First-principles data

compound & space group & functional & result \\
\hline
Zn$_{2}$PdLa & No. 63 & r2SCAN & reflectance at a wavelength of 450 nm 54 %; reflectance at a wavelength of 550 nm 59 %; reflectance at a wavelength of 633 nm 56 %; reflectance at a wavelength of 650 nm 55 % \\
GaInAgZr & No. 47 & r2SCAN & shear modulus 52.9 GPa; Young's modulus 136 GPa; lateral contraction ratio ν 0.28; calculated density 8.31 g/cm3; bulk modulus B 104 GPa; universal anisotropy index A^U 0.19 \\